Calculations on a sheet of Ga6TeSe5 with PBE yield a mixing enthalpy ΔH_mix with respect to GaTe and GaSe in the same 2D structure of 5.432 meV atom⁻¹.